First-principles data

crystal & symmetry & system & functional & lowest zone-center optical phonon frequency (negative if imaginary) [cm⁻¹] \\
\hline
Be2Zn3Se4Te & R3m, rhombohedral & ε_biax = -3% in the (11-20) plane, all other strains zero & SevenNet-0+D3(BJ) (machine-learned potential) & 32.60 \\
Ba2RuRhSn2 & P-4m2 & - & PET-MAD-S 1.6 (machine-learned potential) & 66.72 \\
ordered HgS0.25Te0.75 & R3m, rhombohedral & - & PET-OMAD-S (machine-learned potential) & 11.66 \\
RaMgBiH & P3m1, trigonal & - & HSE06 & 65.97 \\
B3AlP3As & Amm2, orthorhombic & under 4.5 GPa pressure & HSE06 & 58.90 \\
WPt5 & R32, rhombohedral & - & SevenNet-0 (machine-learned potential) & 45.12 \\
D03 Fe3Ga & - & under 2 GPa pressure & PET-OMat-S (machine-learned potential) & 205.0 \\
BaAsF & Cmcm & - & HSEsol+SOC & 75.17 \\